At the HSE06@PBE level, CdF2 (P-3m1) shows a computed Eg of 4.5 eV. Measurements on CdF2 (Fm-3m) find a band gap of 8.0 eV (approximate value).
At the PW91 level, CdTaSe2 (P-6m2, hexagonal) shows a ΔHf of -0.6 eV per atom.
At the BLYP level, CaCdBiF (P4/nmm) (remark: doubtful: it includes the strain energy of another functional's geometry) shows a ΔHf of -1.6 eV per atom.
According to r²SCAN+rVV10, GaBNP (P-6m2) (-1% biaxial strain in the (0001) plane) has an effective mass of electrons of 0.23 m_e.
According to PBE, sulvanite NbCu3S4 has an isotropic Poisson ratio (VRH) of 0.232, a longitudinal wave speed cL in a polycrystal of 4.305 km/s, a shear sound speed (polycrystalline) of 2.543 km/s and a ΘD (elastic) of 302.6 K.
At the LDA (VWN) level, NiAs-type CrSb shows a mean density of states in a window of roughly ±0.2 eV centred on EF of 0.639 states/eV per atom, a Fermi-surface average of vF of 4.144 10⁵ m/s, an electron spin polarization in an energy window around EF of 20.04 % and a maximum site-projected spin moment of 2.391 μB. Measurements on it find an ordered moment of 2.7 μB (B8_1 (NiAs type), for Cr, given as 2S, below Neel point, neutron diffraction).
At the LDA level, Ge3C (P3m1, trigonal) shows a mean density of states in a window of roughly ±0.2 eV centred on EF of 0.198 states/eV per atom.
According to PBE, InGa2N3 (Immm, orthorhombic) (remark: without LO-TO splitting) has a top zone-centre optical mode of 549 1/cm.